Computed values

## wurtzite CdSe (space group P63mc), Ir on Cd's site
DD-RSH-CAM results
d_NN(Ir–Se) at q = +2: 2.37 Å
iridium displacement from the lattice site in the +2 charge state: 0.10 Å
d_NN(Ir–Se) at q = +1: 2.41 Å
iridium displacement from the lattice site in the +1 charge state: 0.03 Å
d_NN(Ir–Se) at q = 0: 2.51 Å
iridium displacement from the lattice site in the 0 charge state: 0.02 Å

## tetragonal Al1 Ti1 (space group P4/mmm, tetragonal), bound Cl–vacancy pair, with the vacancy on the Ti site,, Cl coordination: 4 Ti + 4 Al, one Al shifted from Al site to Ti site, includes vacancy creation, reference states: gaseous Cl2 for Cl, pure element for removed Ti
PBEsol on rescaled r2SCAN geometries results
remark: not checked against measurements; run without spin, though r2SCAN would give the crystal moments
solution energy without ZPE correction: 1.07 eV
zero-point-corrected dissolution energy (zero-point term from r²SCAN): 1.09 eV

## (01-12) surface of InF3, reaction In* + CH3CN(g) → In(CH3CN)* at a top In atom (originally bonded to 6 F), 1.17 nm² surface cell
r2SCAN+rVV10 results
remark: not checked against measurements
ΔE of ligand uptake: -0.88 eV

## one oxygen atom introduced into the amorphous W50Si20N30 structure, averaged over models, preferred site half filled, in equilibrium with ³O2 as an ideal gas
r²SCAN results
remark: not checked against measurements; a learned potential made the glass
log10 of the gas pressure in bar at 25 °C: -99.9
log10 of the gas pressure in bar at 100 °C: -77.9
log10 of the gas pressure in bar at 400 °C: -38.8

## Si(001)/SiO2/ZrO2 stack, O atom (bonded to 2 Si at 1.64 to 1.66 Å with an angle of 142°; 3.2 Å from the defect's centre; at the Si/SiO2 interface at the channel's upper face) at interstitial H (charge -1; 2.8 Å into the amorphous SiO2 from the Si/SiO2 interface at the channel's upper face) in a stack
r2SCAN ΔSCF on HSE06 geometries results
remark: atoms' shifts narrowly missed their lab check; one small model of the interface; atoms move off their sites
ΔBE of O 1s (reference: mean line inside the a-SiO2 on top of the channel, defect absent): -1.08 eV

## dissociation of adsorbed HI into adsorbed H and I on Mo(110) with 1.8 preadsorbed CH2CHCHCH2 per nm², surface cell area 1.12 nm²
RPBE//rev-vdW-DF2 results
remark: the layer has a lower arrangement that the search missed; the saddle is mainly another motion than the bond's breaking
E_TS − E_IS, with the adsorbed reactant as initial state: 0.09 eV
reverse barrier height, E_b,rev, from products at infinite separation on the surface: 2.61 eV

## ferroelectric orthorhombic HfO2, Co interstitial
G0W0@r2SCAN + r2SCAN relaxation energies results
remark: a lower state may be missing; less sure for a partly filled d or f shell; the host's gap may be too narrow; not converged with the cell's size; not checked against measurements
(-/3-) level relative to the valence band maximum: 5.56 eV

## cubic As1 Ga1 (space group F-43m, cubic), tin on the gallium sublattice at the Ga core of an undissociated 60° perfect dislocation, Burgers vector 1/2⟨110⟩, line along ⟨110⟩, glide plane (111), core structure: glide set, with a 5/7 ring and a single period, one defect per 16.0 Å of line
HSE06 on r2SCAN geometries results
remark: not checked against measurements; includes the potential of a charged line, which depends on the cell
+1/0 charge-state transition energy at the dislocation core, referenced to the bulk valence band edge: 0.55 eV
0/-1 charge-state transition energy at the dislocation core, referenced to the bulk valence band edge: 0.58 eV

## non-crystalline Ga-Zn oxide of metal composition Ga:Zn = 5:1, Ga atom (bonded to 4 O; 2.88 Å from the defect) at an O vacancy with one H 2.4 Å away (charge -1; as H on metal; the missing O was bonded to 2 Ga and 1 Zn; the metals nearest to the vacant site are Ga at 1.5 Å, Zn at 1.7 Å, Ga at 2.1 Å, Ga at 2.6 Å and Ga at 2.9 Å)
LAK on r2SCAN geometries results
remark: such values missed their lab check; a learned potential made the glass; metals trap two of the electrons
quadrupole interaction constant C_Q of the ⁷¹Ga nucleus: 13.1 MHz

## Zn2SnO4 (space group P4122), Ni on Sn's site
DD-RSH-CAM results
remark: less sure for a partly filled d or f shell; a charge may not be stable; the carriers may be the host's own; the host's gap may be too wide; this method missed its lab check
(+/0) level relative to the valence band maximum: 1.79 eV
(+/0) level's depth below the conduction band minimum: 2.99 eV

## hydroxylated alpha-Al2O3 (0001) carrying 15.3 × 10¹⁴ bridging OH/cm², band of the O-H stretch of hydrogen-bonded OH bonded to two Al and Ru (the higher in wavenumber of 2 such; one mode per cell) at the reacting site after the step O-H* + Ru(EtCp)2 → O-Ru(EtCp)* + EtCpH, cell area 1.4 nm²
r2SCAN+rVV10 results
remark: not checked against measurements; the product may have lower forms
IR intensity per cell with the field normal to the surface: 6.9 km/mol

## Si(110) surface with all other sites capped by H, band of the antisymmetric Ga-C stretch of CH3 bonded to Ga (one mode per cell) at the reacting site after the step Ga(CH3)3(g) → Ga(CH3)2* + CH3* (at two bonded surface atoms (bare Si and bare Si)), cell area 1.3 nm²
rev-vdW-DF2 results
remark: the product may have lower forms
average length of the bonds undergoing the stretching vibration: 1.982 Å